Computed values

A neutral S vacancy (site 1 of 3) in Ta₂PdS₆ (C2/m, #12) (27 atoms per supercell, pure elements as reference) was studied in PBE+D3(BJ), where its ΔEf equals 2.10 eV.
A neutral Zr vacancy in ZrHfO₄ (P4̄m2, #115) (biaxially strained by +1% in the (001) plane, supercell of 24 atoms, pure-element chemical potentials) was studied in SevenNet-0 (machine-learned potential), where its ΔEf equals 15.32 eV.